First-principles data

* NbK2SbO6 (space group Fm-3m, cubic): DFT (r2SCAN) density ρ 5.127 g/cm³, nearest-neighbor distance averaged over all atoms 2.154 angstrom, unit-cell parameter a 7.957 angstrom, average Sb-site bond length (6 nearest neighbors) 1.990 angstrom
* indium niobate (InNbO4) (space group I-4m2, tetragonal): DFT (r2SCAN) density ρ 5.389 g/cm³, nearest-neighbor distance averaged over all atoms 2.007 angstrom, unit-cell parameter a 3.891 angstrom, c-axis lattice parameter 11.06 angstrom, average In-site bond length (6 nearest neighbors) 2.196 angstrom